At the rev-vdW-DF2 level, the surface reaction BHOCH(CH2N(CH3)2)(CH3)(ads) → dmap(ads) + BH(ads) on Ni(111) (dmap: 1-dimethylamino-2-propoxide) shows a B-O distance in the transition state (breaking bond) of 2.01 Å, a magnitude of the transition state's imaginary frequency (rigid slab) of 325 cm-1, a net Bader charge on the adsorbate in the transition state of -0.31 e and a zero-point correction to the forward barrier of -0.02 eV. At the rev-vdW-DF2 level, BOH* → OH* + B* on Mo(111) shows a B-O distance in the transition state (breaking bond) of 1.98 Å, a magnitude of the transition state's imaginary frequency (rigid slab) of 276 cm-1, a net Bader charge on the adsorbate in the transition state of -1.10 e and a zero-point correction to the forward barrier of -0.06 eV. According to rev-vdW-DF2, the reaction BH2OC(CH3)(CHC(CH3)(O))* → acac* + BH2* on Ru(10-15) (acac: acetylacetonate) has a B-O distance in the transition state (breaking bond) of 1.97 Å, a magnitude of the transition state's imaginary frequency (rigid slab) of 280 cm-1, a net Bader charge on the adsorbate in the transition state of -0.86 e and a zero-point correction to the forward barrier of -0.09 eV. According to rev-vdW-DF2, on Ir(211), the step BH2OC(CH3)(CHC(CH3)(O))(a) → acac(a) + BH2(a) (acac: acetylacetonate) (remark: the barrier may be far too high, as the path may not begin at the reactant's lowest pose; the saddle is mainly another motion than the bond's breaking; further bonds break past the saddle) has a B-O distance in the transition state (breaking bond) of 1.60 Å, a magnitude of the transition state's imaginary frequency (rigid slab) of 26 cm-1, a net Bader charge on the adsorbate in the transition state of -0.39 e and a zero-point correction to the forward barrier of -0.10 eV. According to rev-vdW-DF2, BO* + * → B* + O* on Si-terminated tetragonal WSi2(112), with * a surface site (remark: the surface itself rearranges; a lower path, on which other bonds change too, may exist; the barrier may be too low, as DFT didn't follow the whole path) has a B-O distance in the transition state (breaking bond) of 2.19 Å, a magnitude of the transition state's imaginary frequency (rigid slab) of 262 cm-1, a net Bader charge on the adsorbate in the transition state of -2.58 e and a zero-point correction to the forward barrier of -0.05 eV. At the rev-vdW-DF2 level, the transfer of hfac from adsorbed BOC(CF3)(CHC(CF3)(O)) to the Cu(111) surface to leave an adsorbed B atom (hfac: hexafluoroacetylacetonate) shows a B-O distance in the transition state (breaking bond) of 2.38 Å, a magnitude of the transition state's imaginary frequency (rigid slab) of 43 cm-1, a net Bader charge on the adsorbate in the transition state of -0.75 e and a zero-point correction to the forward barrier of -0.03 eV.